DFT results

1. Ta<sub>3</sub>CN<sub>2</sub> [Amm2], (010)-oriented surface, 18.3 Å film: PET-MAD-S 1.6 (machine-learned potential) surface energy 3.06 J/m²
2. Pb<sub>3</sub>CdS<sub>2</sub>Te<sub>2</sub> [C2/m]: r²SCAN volume 28.9 Å³ per atom